SevenNet-0 (machine-learned potential) run on CdMg5Se6 (space group P3m1) finished: shear modulus (Hill average) = 18.33 GPa, Young's modulus (Hill average) = 48.56 GPa, elastic constant C11 = 73.57 GPa, elastic constant C12 = 37.05 GPa, elastic constant C13 = 30.42 GPa, elastic constant C33 = 73.72 GPa
SevenNet-0 (machine-learned potential) run on YIn₂AlO₆ (space group R3) finished: shear modulus (Hill average) = 64.19 GPa, Young's modulus (Hill average) = 169.9 GPa, elastic constant C11 = 269.9 GPa, elastic constant C12 = 138.8 GPa, elastic constant C13 = 104.7 GPa, elastic constant C33 = 221.5 GPa
PET-OMat-S (machine-learned potential) run on IrNiGe₂ (space group Pmn2₁) finished: shear modulus (Hill average) = 63.27 GPa, Young's modulus (Hill average) = 165.8 GPa
MACE-MPA-0 (machine-learned potential) run on SnGeSi₂O₈ (space group Pm) finished: shear modulus (Hill average) = 140.2 GPa, Young's modulus (Hill average) = 349.2 GPa, highest zone-centre vibration of the computed cell = 855.2 cm⁻¹, energy of mixing from GeSiO4 and SnSiO4 in the Pmn21 structure = 15.56 meV/atom
PET-OMat-S (machine-learned potential) run on Ni₂Ag₃ (space group C2/m) finished: shear modulus (Hill average) = 36.63 GPa, Young's modulus (Hill average) = 99.50 GPa
PET-MAD-S 1.6 (machine-learned potential) run on NbMoSi3C5 (space group Cm) finished: shear modulus (Hill average) = 81.58 GPa, Young's modulus (Hill average) = 214.3 GPa, highest zone-centre vibration of the computed cell = 778.5 cm⁻¹, energy of mixing from Nb2Si3C5 and Mo2Si3C5 in the Imm2 structure = 5.434 meV/atom, Poisson's ratio (Hill average) = 0.313, longitudinal speed of sound in a polycrystal = 7.935 km/s
MACE-MPA-0 (machine-learned potential) run on SiGe₃N₄O₂ (space group P1) finished: shear modulus (Hill average) = 61.92 GPa, Young's modulus (Hill average) = 152.7 GPa, highest zone-centre vibration of the computed cell = 915.6 cm⁻¹, energy of mixing from Si2N2O and Ge2N2O in the Cmc21 structure = 0.324 meV/atom, Poisson's ratio (Hill average) = 0.233, longitudinal speed of sound in a polycrystal = 6.630 km/s
PBE+D3(BJ) run on ordered TiBr₁.₅Cl₂.₅ (space group P1) finished: shear modulus (Hill average) = 6.87 GPa, Young's modulus (Hill average) = 17.51 GPa, highest zone-centre vibration of the computed cell = 428.0 cm⁻¹, energy of mixing from TiCl4 and TiBr4 in the P2/c structure = 2.188 meV/atom, Poisson's ratio (Hill average) = 0.274
PET-OMat-S (machine-learned potential) run on ordered Al₀.₂₅In₀.₇₅N (space group P4̄3m) finished: shear modulus (Hill average) = 69.78 GPa, Young's modulus (Hill average) = 178.5 GPa, elastic constant C11 = 191.5 GPa, elastic constant C12 = 106.3 GPa, elastic constant C44 = 97.15 GPa, Poisson's ratio (Hill average) = 0.279
PET-OMat-S (machine-learned potential) run on Cs₇K₅In₂As₆ (space group Pm) finished: shear modulus (Hill average) = 4.55 GPa, Young's modulus (Hill average) = 11.74 GPa, highest zone-centre vibration of the computed cell = 192.8 cm⁻¹, Poisson's ratio (Hill average) = 0.289, longitudinal speed of sound in a polycrystal = 2.079 km/s, transverse speed of sound in a polycrystal = 1.132 km/s
SevenNet-l3i5 (machine-learned potential) run on Si₂CO₆ (space group C2) finished: shear modulus (Hill average) = 60.59 GPa, Young's modulus (Hill average) = 142.1 GPa
DFT-r2SCAN run on ordered Sn₀.₆₂₅Si₀.₃₇₅ (space group P4̄3m) finished: shear modulus (Hill average) = 36.19 GPa, Young's modulus (Hill average) = 89.58 GPa, highest zone-centre vibration of the computed cell = 332.2 cm⁻¹, energy of mixing from Si and Sn in the Fd-3m structure = 142.1 meV/atom
DFT (LDA) run on In₂AlGaO₆ (space group R3) finished: shear modulus (Hill average) = 88.35 GPa, Young's modulus (Hill average) = 232.5 GPa, highest zone-centre vibration of the computed cell = 664.5 cm⁻¹, energy of mixing from InAlO3 and InGaO3 in the R32 structure = -1.187 meV/atom, Poisson's ratio (Hill average) = 0.316, longitudinal speed of sound in a polycrystal = 7.049 km/s
DFT-r2SCAN run on chalcopyrite ZnGeAs₂ finished: shear modulus (Hill average) = 43.94 GPa, Young's modulus (Hill average) = 109.0 GPa, elastic constant C11 = 110.3 GPa, elastic constant C12 = 49.18 GPa, elastic constant C13 = 50.12 GPa, elastic constant C33 = 109.5 GPa
GFN1-xTB (tight binding) run on ordered Ga₀.₅Al₀.₅P (space group P4̄m2) finished: shear modulus (Hill average) = 37.47 GPa, Young's modulus (Hill average) = 95.23 GPa, elastic constant C11 = 126.4 GPa, elastic constant C12 = 30.00 GPa, elastic constant C13 = 51.74 GPa, elastic constant C33 = 103.5 GPa
DFT-PBE run on Na₂LiRh₃O₆ (space group C2/m) finished: shear modulus (Hill average) = 60.38 GPa, Young's modulus (Hill average) = 154.8 GPa, highest zone-centre vibration of the computed cell = 530.5 cm⁻¹, energy of mixing from NaRhO2 and LiRhO2 in the R-3m structure = 14.34 meV/atom, Poisson's ratio (Hill average) = 0.282, longitudinal speed of sound in a polycrystal = 5.806 km/s